Computed values

Compound  Symmetry  Method  Calculated band gap [eV]  observed
rhombohedral YCo3  R-3m  PBE  0.00  -
orthorhombic strontium selenogallate  Cccm  HSEsol  2.74  -
tetragonal iron orthotitanate  I41/a  r2SCAN+U  1.73  Fe2TiO4 (Fd-3m): band gap 2.2 eV
rhombohedral RbLuSe2  R-3m  GW (G0W0 from r2SCAN)  3.56  -
monoclinic Na2ZrSe3  C2/m  HSE06  2.08  -
Fe2O3(OH)  P1  r2SCAN+U  0.00  -
monoclinic AgAl3Te5  Cc  HSE06  2.22  -
orthorhombic KTaB2O6  Pmn21  PBE  3.66  -
orthorhombic KNaHg2Cl6  Pmn21  r2SCAN+rVV10  2.99  -
cubic ScRhPd6  Fm-3m  PBE  0.00  -
tetragonal Li2CuTiO4  I-4m2  r²SCAN  0.87  -
LiTcN2  P63/mmc  HSE06  0.70  -
cubic Ti2NbRu  Fm-3m  r²SCAN  0.00  -
triclinic Rb4Cr3Cl10  P-1  r2SCAN+U+rVV10  1.85  -
orthorhombic LuSBr  Cmcm  r2SCANh  4.01  -
rhombohedral ZnAlPS  R3  DD-RSH-CAM with spin-orbit coupling  3.63  -
tetragonal Mg2PoTe  I-42d  HSE06  2.53  -
cubic sodium nickel fluoride  Pm-3m  r2SCAN+rVV10  3.32  -
rhombohedral calcium magnesium oxide  R-3m  HSE06  6.12  -
tetragonal SrLa2Ga2O7  I4/mmm  r2SCANh  4.43  -
cubic Au4InBi  F-43m  r²SCAN  0.00  -
BaSrB4C4  I422  HSE06  0.64  -
Ti3TaNb6  P4mm  PBE  0.00  -
monoclinic Bi2GaAlO6  Cm  HSE06  3.23  -
K2Cu3SiF12  Pn-3m  r2SCAN+rVV10  1.12  -
monoclinic PdSi2S5  Cm  optB86b-vdW  1.33  -
monoclinic Ta6Cu4Al3  C2/m  PBE  0.00  -
monoclinic NaCa2IO6  P21/c  HSE06  4.89  -
tetragonal SrBiSe2F  P4/nmm  HSE06+D3  0.91  -
Hg2Cd5S6Cl2  Imm2  r2SCAN+rVV10  1.56  -
cubic cesium hexachloroniobate(V)  F-43m  HSE06  3.33  -
hexagonal Li3CuTiS4  P63mc  HSE06  2.28  -